Task: estimate the PBEsol result for Si: the Si(001) surface with 1 Br, 1 Cl, 1 Si and 1 H added, structure ac2fd7.
Answer: E − E_start -0.69 eV